| compound | space group | case | lab value | functional | remark | result |
|---|---|---|---|---|---|---|
| La5GdTh8Pu | P3m1 | - | - | DFT (r2SCAN) | - | cell volume per atom 33.5 Å3/atom |
| Mn₂MoN₃ (manganese molybdenum nitride) | No. 8 | - | - | DFT (r2SCAN) | - | theoretical energy band gap 0.47 eV |
| TiO2-II | Pbcn | (111) surface | TiO2 (rutile, P42/mnm): mean surface energy = 2.2 J/m² (calorimetry) | DFT (r2SCAN) | - | E_surf 1.05 J/m^2 |
| Fe4Rh | I4/m | double counting: fixed, bands: pbesol, kelvin: 600 | - | PBEsol+DMFT at 600 K with a fixed double counting | - | relative DMFT spectral weight of the magnetic ions at the poorer gap edge (taken as 0 for no gap or a gap set by a wide band) 0.00 %; DMFT lasting moment m averaged over the Fe sites 2.22 μB |
| Rh₂Si₃Bi | No. 11 | - | - | DFT (r2SCAN) | - | cell volume per atom 18.0 Å3/atom |
| YCoMnF₇ (yttrium cobalt manganese fluoride) | No. 186 | - | - | r²SCAN+U | - | net spin moment 0.20 μB/atom |
| Fe2Ga2VO8 | Cm | - | - | r²SCAN+U | - | theoretical direct band gap 1.43 eV |
| K2CoP | Amm2 | - | - | DFT (PBEsol) | - | bulk modulus K 24 GPa |
| Sc₂IrO₅ (scandium iridium oxide) | No. 166 | - | - | DFT (r2SCAN) | the magnetic order is undecided | net spin moment 0.07 μB/atom |
| Fe₁₂O₁₅(OH)₆·H₂O | No. 5 | - | - | r²SCAN+U+rVV10 | - | cell volume per atom 9.7 Å3/atom |
| CrIrO6 | R-3 | - | - | DFT (r2SCAN) | - | net spin moment 0.00 μB/atom |
| YSc₂Ge (yttrium scandium germanide) | No. 86 | - | - | DFT (r2SCAN) | - | cell volume per atom 23.9 Å3/atom |